non-crystalline InGaZnO4, In atom (bonded to 5 O and 1 H; to 6 O without the defect; 2.16 Å from the defect) at an O vacancy holding two H (charge +2; as one H on metal and a hydroxyl; the missing O was bonded to 3 In and 1 Zn; nearest metals Zn at 1.7 Å, In at 2.2 Å, In at 2.3 Å, In at 2.5 Å and Zn at 3.0 Å) by r2SCAN (remark: not checked against measurements; a learned potential made the glass; without the cell's charged background, about 0.2 eV higher per unit of positive charge; with the core hole its sign may differ) -> initial-state In 1s core-level shift (CLS) from the mean In binding energy in the defect-free film 0.38 eV, In 1s binding energy shift without final-state effects, relative to the same atom in the absence of the defect 0.42 eV
amorphous In2O3, In atom (with a share of the trapped electrons; neighbours O at 2.17, 2.25, 2.26 and 2.33 Å; nearest metal In at 3.12 Å; 1.92 Å from the defect) at an O vacancy (charge 0; the missing O was bonded to 3 In; nearest metals In at 1.9 Å, In at 2.4 Å, In at 3.1 Å, In at 3.7 Å and In at 3.8 Å) by r2SCAN (remark: not checked against measurements; a learned potential made the glass; the structure isn't a minimum in HSE06; it may ionize in a larger cell; includes a lasting rearrangement of the glass; with the core hole its sign may differ) -> initial-state In 1s core-level shift (CLS) from the mean In binding energy in the defect-free film 0.69 eV, In 1s binding energy shift without final-state effects, relative to the same atom in the absence of the defect 0.30 eV
amorphous 2:1:1 indium-gallium-zinc oxide, In atom (bonded to 6 O; 2.89 Å from the defect) at interstitial H (charge -1; as a hydroxyl; nearest metals In at 2.8 Å, In at 2.8 Å, In at 2.9 Å, In at 3.0 Å and In at 3.1 Å) by r2SCAN (remark: not checked against measurements; a learned potential made the glass; it may ionize in a larger cell; metals trap two of the electrons, and in HSE06 such forms are almost never as stable as charge +1; includes a lasting rearrangement of the glass; without the cell's charged background, about 0.2 eV higher per unit of positive charge; with the core hole its sign may differ) -> initial-state In 1s core-level shift (CLS) from the mean In binding energy in the defect-free film -0.37 eV, In 1s binding energy shift without final-state effects, relative to the same atom in the absence of the defect 0.23 eV
a-InZnO (In:Zn = 1:1), In atom (with a share of the trapped electrons; neighbours O at 2.09, 2.15, 2.38 and 2.54 Å; nearest metal Zn at 2.61 Å; 3.06 Å from the defect) at interstitial H (charge -1; as a hydroxyl; nearest metals In at 2.7 Å, In at 2.7 Å, In at 2.9 Å, In at 3.1 Å and Zn at 3.1 Å) by r2SCAN (remark: not checked against measurements; a learned potential made the glass; it may ionize in a larger cell; metals trap two of the electrons, and in HSE06 such forms are almost never as stable as charge +1; includes a lasting rearrangement of the glass; without the cell's charged background, about 0.2 eV higher per unit of positive charge; with the core hole its sign may differ) -> initial-state In 1s core-level shift (CLS) from the mean In binding energy in the defect-free film 0.13 eV, In 1s binding energy shift without final-state effects, relative to the same atom in the absence of the defect -0.18 eV